Simulation summary

LiIn2AsS2 [I-4m2] was studied in PBEsol, where its formation energy equals -0.68 eV/atom.
TiNi4 [R-3m] was studied in PBEsol, where its formation energy equals -0.01 eV/atom.